Calculated properties

crystal & symmetry & case & functional & volume [A^3/atom] \\
\hline
SbVO4 & I41/amd & - & DFT-PBEsol & 13.4 \\
cesium lead iridium hydride CsPbIrH6 & P3m1, trigonal & - & DFT-PBEsol & 15.0 \\
Ca2Ag3Sn & R-3m & - & DFT-PBEsol & 22.1 \\
ordered Sn0.0625Ge0.75Si0.1875 & P3m1, trigonal & -3% isotropic strain within the (0001) plane & DFT-r2SCAN & 21.8 \\
titanium tantalum antimonide Ti5TaSb2 & P-4m2, tetragonal & - & mBEEF & 17.4 \\
LaMnSi & P4/nmm & - & rVV10 & 20.9 \\
AgBiW2O8 (silver bismuth tungstate) & P-1, triclinic & - & DFT-HSE06 & 13.8 \\
lanthanum copper tin selenide La3CuSnSe7 & P63, hexagonal & under uniaxial strain of -3% in the [11-20] direction & DFT-r2SCAN & 26.6 \\
tin zinc selenide SnZnSe2 & Pmmn, orthorhombic & - & rVV10 & 27.2 \\
Ta6CN5 & P-31m, trigonal & - & DFT-PBEsol & 10.5 \\
strontium gold phosphide SrAuP & Cmcm, orthorhombic & - & CAM-B3LYP & 23.4 \\
CuSnBi intermetallic & F-43m, cubic & - & DFT-PBEsol & 23.7 \\
Mn3Ga2Al intermetallic & Cmmm, orthorhombic & - & DFT-PBEsol & 12.7 \\
YScCu2Ga2 & P-3m1 & at 6 GPa & HSEsol & 16.6 \\
TaRh2B4 & Immm & +0.75% uniaxial strain along [001] & DFT-r2SCAN & 9.5 \\
KIn2TaSe4 & I-42m & - & DFT (LDA) & 28.3 \\